PBEsol on r2SCAN+rVV10 geometries predicts that a ferroelectric o-phase (Pca21) HfO2 (001) layer between two grounded W (110) contacts (film thickness 6 cation planes, BCC W electrodes strained to the film, sharp interfaces, single domain, cubic fluorite reference for P) (remark: the same calculation in HSE06 missed its lab check; the film is so thin that its interfaces distort its middle) has an n-type SBH (polarization away from the interface) of 1.63 eV, an electron Schottky barrier height with polarization pointing toward the interface of 1.86 eV, a hole Schottky barrier height with polarization pointing away from the interface of 2.81 eV and a hole SBH at the interface on the head side of the polarization vector of 2.57 eV.
PBEsol with a finer k-mesh on r2SCAN+rVV10 geometries gives a ferroelectric o-phase (Pca21) Hf0.5Zr0.5O2 (001) layer between two grounded W (110) contacts (bcc W strained to fit an ordered-alloy film of 8 cation layers, sharp interfaces, single domain, P defined relative to cubic fluorite, top-electrode interface with 100% Y substitution in the outermost cation layer and 1/2 O removed per substituent, poled away from the top electrode) (remark: the same calculation in HSE06 missed its lab check) an n-type SBH (polarization away from the interface) of 2.28 eV, an electron Schottky barrier height with polarization pointing toward the interface of 1.67 eV, a hole Schottky barrier height with polarization pointing away from the interface of 1.77 eV and a hole SBH at the interface on the head side of the polarization vector of 2.38 eV.
r2SCAN+rVV10 predicts that a short-circuited CoSi2(111)/ZrO2(111)/CoSi2(111) capacitor with a ferroelectric Pca2_1 film and Si-terminated electrodes (thickness = 6 cation planes, misfit strain applied to the fluorite-type CoSi2 electrodes, abrupt interfaces and a single domain assumed, polarization w.r.t. nonpolar cubic fluorite) (remark: the same calculation in HSE06 missed its lab check) has an n-type SBH (polarization away from the interface) of 1.36 eV, an electron Schottky barrier height with polarization pointing toward the interface of 1.44 eV, a hole Schottky barrier height with polarization pointing away from the interface of 3.06 eV and a hole SBH at the interface on the head side of the polarization vector of 2.98 eV.
r2SCAN+rVV10 gives a SrVO3/t-BaTiO3 (P4mm)/SrVO3 (001) junction with SrO-terminated electrodes at zero bias (short circuit) (thickness 17 cation planes, terminated by TiO2, SrVO3 in the cubic perovskite structure strained to match the ferroelectric, abrupt junctions, single-domain state) (remark: the same calculation in HSE06 missed its lab check; sensitive to spin; carriers spilled into the film in r2SCAN+rVV10, so barriers and fields reflect a pinned band edge, not the interface) an n-type SBH (polarization away from the interface) of 0.35 eV, an electron Schottky barrier height with polarization pointing toward the interface of -0.25 eV, a hole Schottky barrier height with polarization pointing away from the interface of 1.86 eV and a hole SBH at the interface on the head side of the polarization vector of 2.47 eV.
LDA on r2SCAN+rVV10 geometries predicts that a shorted capacitor of tetragonal (P4mm) PbZr0.5Ti0.5O3 (001) between SrO-ended SrRuO3(001) electrodes (17 cation planes thick, ending in (Zr,Ti)O2, ordered alloy, cubic perovskite SrRuO3 strained to fit the film, abrupt single-domain model) (remark: the same calculation in HSE06 missed its lab check; sensitive to spin; a band edge is near the Fermi level in r2SCAN+rVV10, so carriers may spill into the film) has an n-type SBH (polarization away from the interface) of 1.75 eV, an electron Schottky barrier height with polarization pointing toward the interface of -0.06 eV, a hole Schottky barrier height with polarization pointing away from the interface of 0.62 eV and a hole SBH at the interface on the head side of the polarization vector of 2.44 eV.
HSE06 band edges on the r2SCAN+rVV10 line-up gives a capacitor at V = 0 (film: wurtzite Al0.67Sc0.33N (0001), both electrodes: NbN (111) with N termination) (film thickness 8 cation planes, less abundant cation ordered in zigzag chains, rock-salt-structured NbN strained in-plane to match the film, atomically sharp interfaces, single-domain state) (remark: this method missed its lab check; the electrode is strained by up to 5.0%; an electrode reconstructed) an n-type SBH (polarization away from the interface) of 1.97 eV, an electron Schottky barrier height with polarization pointing toward the interface of 1.87 eV, a hole Schottky barrier height with polarization pointing away from the interface of 2.28 eV and a hole SBH at the interface on the head side of the polarization vector of 2.38 eV.
PBEsol on r2SCAN+rVV10 geometries gives a parallel-plate capacitor of wurtzite-type GaN(0001) with both Ta(110) plates grounded (8 cation planes thick, bcc Ta strained to fit the film, single domain) (remark: the same calculation in HSE06 missed its lab check; an interface reacted; carriers spilled into the film in r2SCAN+rVV10, so barriers and fields reflect a pinned band edge, not the interface; in GaN, electron barriers came out too high and hole barriers too low) an n-type SBH (polarization away from the interface) of -0.55 eV, an electron Schottky barrier height with polarization pointing toward the interface of 0.75 eV, a hole Schottky barrier height with polarization pointing away from the interface of 2.43 eV and a hole SBH at the interface on the head side of the polarization vector of 1.13 eV.
r2SCAN+rVV10 predicts that a capacitor at V = 0 (film: wurtzite AlN (0001), both electrodes: CoSi2 (001) with Co termination) (8 cation layers thick, fluorite-structure CoSi2 strained to match the film, single domain with abrupt interfaces) (remark: the same calculation in HSE06 missed its lab check; an electrode reconstructed) has an n-type SBH (polarization away from the interface) of 3.61 eV, an electron Schottky barrier height with polarization pointing toward the interface of 2.19 eV, a hole Schottky barrier height with polarization pointing away from the interface of 1.28 eV and a hole SBH at the interface on the head side of the polarization vector of 2.70 eV.
LDA on r2SCAN+rVV10 geometries gives a shorted capacitor of wurtzite Al0.67Sc0.33N (0001) between Pt(111) electrodes (8 cation planes thick, ordered alloy with zigzag chains of the rarer cation, fcc Pt strained to fit the film, single domain, with 1 N added for each outermost cation at its top interface, polarized toward the top interface) (remark: the same calculation in HSE06 missed its lab check) an n-type SBH (polarization away from the interface) of 1.42 eV, an electron Schottky barrier height with polarization pointing toward the interface of 1.41 eV, a hole Schottky barrier height with polarization pointing away from the interface of 1.28 eV and a hole SBH at the interface on the head side of the polarization vector of 1.29 eV.
PBEsol on r2SCAN+rVV10 geometries gives a ferroelectric o-phase (Pca21) ZrO2 (111) layer between two grounded Ru (0001) contacts (single-domain film of 6 cation planes, atomically sharp contacts to hcp ruthenium strained to match it, polarization with respect to the cubic fluorite phase) (remark: the same calculation in HSE06 missed its lab check) an n-type SBH (polarization away from the interface) of 1.38 eV, an electron Schottky barrier height with polarization pointing toward the interface of 1.58 eV, a hole Schottky barrier height with polarization pointing away from the interface of 2.43 eV and a hole SBH at the interface on the head side of the polarization vector of 2.23 eV.
TASK on r2SCAN+rVV10 geometries gives a shorted capacitor of monoclinic (P21/c) Hf0.5Zr0.5O2 (001) between Si-ended CoSi2(001) electrodes (8 cation planes thick, ordered alloy, clamped to the polar phase's lattice, twofold axis a along the polar phase's long axis, fluorite-type CoSi2 strained to fit the film, abrupt single-domain model) (remark: the same calculation in HSE06 missed its lab check; the electrode is strained by up to 5.1%) a conduction band offset from the electrode Fermi level, mean of both interfaces of 1.13 eV and a two-interface average hole barrier Φh of 4.02 eV.
PBEsol on r2SCAN+rVV10 geometries predicts that a parallel-plate capacitor of wurtzite-type AlN(0001) with both Pd(111) plates grounded (8 cation planes in the film, lattice mismatch taken up by straining the fcc palladium, sharp-interface monodomain model) (remark: the same calculation in HSE06 missed its lab check) has an n-type SBH (polarization away from the interface) of 3.09 eV, an electron Schottky barrier height with polarization pointing toward the interface of 2.73 eV, a hole Schottky barrier height with polarization pointing away from the interface of 1.12 eV and a hole SBH at the interface on the head side of the polarization vector of 1.48 eV.
RPBE on r2SCAN+rVV10 geometries gives a ferroelectric o-phase (Pca21) ZrO2 (001) layer between two grounded Al (111) contacts (8 cation monolayers, single-domain state, abrupt contacts to face-centred cubic Al strained onto the film, P defined relative to centrosymmetric cubic fluorite) (remark: the same calculation in HSE06 missed its lab check; the electrode is strained by up to 6.5%) an n-type SBH (polarization away from the interface) of 1.22 eV, an electron Schottky barrier height with polarization pointing toward the interface of 1.29 eV, a hole Schottky barrier height with polarization pointing away from the interface of 2.70 eV and a hole SBH at the interface on the head side of the polarization vector of 2.62 eV.
TASK on r2SCAN+rVV10 geometries gives a short-circuited capacitor of tetragonal P4mm KNbO3(001) with Ru-terminated RuAl(001) electrodes (17 cation-containing layers, KO facing the electrodes, RuAl of CsCl type strained into registry with the film, atomically abrupt, monodomain) (remark: the same calculation in HSE06 missed its lab check; the electrode is strained by up to 5.8%; sensitive to the k-mesh; carriers spilled into the film in r2SCAN+rVV10, so barriers and fields reflect a pinned band edge, not the interface) an n-type SBH (polarization away from the interface) of 0.18 eV, an electron Schottky barrier height with polarization pointing toward the interface of -0.34 eV, a hole Schottky barrier height with polarization pointing away from the interface of 2.26 eV and a hole SBH at the interface on the head side of the polarization vector of 2.78 eV.
PBEsol on r2SCAN+rVV10 geometries predicts that a parallel-plate capacitor of wurtzite-type AlN(0001) with both Pt(111) plates grounded (6 cation planes in the film, lattice mismatch taken up by straining the fcc platinum, sharp-interface monodomain model) (remark: the same calculation in HSE06 missed its lab check; the film is so thin that its interfaces distort its middle; an electrode reconstructed) has an n-type SBH (polarization away from the interface) of 2.98 eV, an electron Schottky barrier height with polarization pointing toward the interface of 2.99 eV, a hole Schottky barrier height with polarization pointing away from the interface of 1.24 eV and a hole SBH at the interface on the head side of the polarization vector of 1.23 eV.
TASK on r2SCAN+rVV10 geometries gives a shorted capacitor of polar (Pca21) ZrO2 (111) between Ti(0001) electrodes (6 cation planes thick, hcp Ti strained to fit the film, single domain, polarization counted from cubic fluorite) (remark: the same calculation in HSE06 missed its lab check; the electrode is strained by up to 7.4%; an electrode reconstructed; an interface reacted) an n-type SBH (polarization away from the interface) of 1.14 eV, an electron Schottky barrier height with polarization pointing toward the interface of 1.25 eV, a hole Schottky barrier height with polarization pointing away from the interface of 3.93 eV and a hole SBH at the interface on the head side of the polarization vector of 3.83 eV.
PBEsol with a finer k-mesh on r2SCAN+rVV10 geometries predicts that a ferroelectric o-phase (Pca21) Hf0.5Zr0.5O2 (111) layer between two grounded Ru (0001) contacts (6 cation planes thick, ordered alloy, hcp Ru strained to fit the film, abrupt single-domain model, polarization counted from cubic fluorite, with 1/2 O added and 1/2 H added for each outermost cation at its top interface, polarized away from the top interface) (remark: the same calculation in HSE06 missed its lab check) has an n-type SBH (polarization away from the interface) of 2.01 eV, an electron Schottky barrier height with polarization pointing toward the interface of 1.79 eV, a hole Schottky barrier height with polarization pointing away from the interface of 2.01 eV and a hole SBH at the interface on the head side of the polarization vector of 2.23 eV.
r2SCAN+rVV10 gives a parallel-plate capacitor of wurtzite-type Al0.67Sc0.33N(0001) with both Al(111) plates grounded (8 cation planes thick, ordered alloy with zigzag chains of the rarer cation, fcc Al strained to fit the film, abrupt single-domain model, with 1 N added for each outermost cation at its top interface, polarized toward the top interface) (remark: the same calculation in HSE06 missed its lab check; an electrode reconstructed; a band edge is near the Fermi level in r2SCAN+rVV10, so carriers may spill into the film) an n-type SBH (polarization away from the interface) of 0.71 eV, an electron Schottky barrier height with polarization pointing toward the interface of 0.04 eV, a hole Schottky barrier height with polarization pointing away from the interface of 2.45 eV and a hole SBH at the interface on the head side of the polarization vector of 3.13 eV.
LDA on r2SCAN+rVV10 geometries gives the NiAl(110)/w-AlN(0001)/NiAl(110) heterostructure under short-circuit boundary conditions (monodomain ferroelectric 8 cation layers thick, CsCl-type NiAl constrained to its in-plane lattice, abrupt interfaces) (remark: the same calculation in HSE06 missed its lab check; the electrode is strained by up to 6.0%) an n-type SBH (polarization away from the interface) of 1.98 eV, an electron Schottky barrier height with polarization pointing toward the interface of 2.37 eV, a hole Schottky barrier height with polarization pointing away from the interface of 2.35 eV and a hole SBH at the interface on the head side of the polarization vector of 1.96 eV.
r2SCAN+rVV10 predicts that a metal–ferroelectric–metal stack (P4mm BaTiO3 (001) film, RuO2 (110) electrodes with O termination, short-circuited) (11 cation planes thick, ending in TiO2, rutile RuO2 strained to fit the film, abrupt single-domain model) (remark: the same calculation in HSE06 missed its lab check; sensitive to spin) has an n-type SBH (polarization away from the interface) of 1.04 eV, an electron Schottky barrier height with polarization pointing toward the interface of 1.04 eV, a hole Schottky barrier height with polarization pointing away from the interface of 1.15 eV and a hole SBH at the interface on the head side of the polarization vector of 1.15 eV.
LDA on r2SCAN+rVV10 geometries gives a ferroelectric o-phase (Pca21) Hf0.5Zr0.5O2 (001) layer between two grounded Mo (110) contacts (8 cation planes thick, ordered alloy, bcc Mo strained to fit the film, abrupt single-domain model, polarization counted from cubic fluorite, with Ti in place of all the outermost cations at its top interface, polarized toward the top interface) (remark: the same calculation in HSE06 missed its lab check) an n-type SBH (polarization away from the interface) of 1.45 eV, an electron Schottky barrier height with polarization pointing toward the interface of 1.67 eV, a hole Schottky barrier height with polarization pointing away from the interface of 2.55 eV and a hole SBH at the interface on the head side of the polarization vector of 2.33 eV.
LDA on r2SCAN+rVV10 geometries predicts that the NbN(110)/w-AlN(0001)/NbN(110) heterostructure under short-circuit boundary conditions (8 cation layers thick, rock-salt NbN strained to match the film, abrupt interfaces, single domain) (remark: the same calculation in HSE06 missed its lab check) has an n-type SBH (polarization away from the interface) of 2.63 eV, an electron Schottky barrier height with polarization pointing toward the interface of 1.97 eV, a hole Schottky barrier height with polarization pointing away from the interface of 1.67 eV and a hole SBH at the interface on the head side of the polarization vector of 2.33 eV.
TASK on r2SCAN+rVV10 geometries gives an MFM capacitor at 0 V (ferroelectric: tetragonal P4mm BaTiO3 (001), both electrodes: Pt (001)) (17 cation layers, TiO2-terminated, -2% biaxial strain, fcc Pt strained to match the film, abrupt interfaces, single domain) (remark: the same calculation in HSE06 missed its lab check; sensitive to the k-mesh; carriers spilled into the film in r2SCAN+rVV10, so barriers and fields reflect a pinned band edge, not the interface) an n-type SBH (polarization away from the interface) of 0.68 eV, an electron Schottky barrier height with polarization pointing toward the interface of -0.25 eV, a hole Schottky barrier height with polarization pointing away from the interface of 2.00 eV and a hole SBH at the interface on the head side of the polarization vector of 2.92 eV.
spin-polarized r2SCAN+rVV10 on geometries relaxed without spin gives a SrRuO3/t-BaTiO3 (P4mm)/SrRuO3 (001) junction with RuO2-terminated electrodes at zero bias (short circuit) (17 cation planes thick, ending in BaO, cubic perovskite SrRuO3 strained to fit the film, abrupt single-domain model, with Pb in place of all the outermost cations at its top interface, polarized toward the top interface) (remark: the same calculation in HSE06 missed its lab check; sensitive to spin) an n-type SBH (polarization away from the interface) of 0.95 eV, an electron Schottky barrier height with polarization pointing toward the interface of 0.27 eV, a hole Schottky barrier height with polarization pointing away from the interface of 1.26 eV and a hole SBH at the interface on the head side of the polarization vector of 1.93 eV.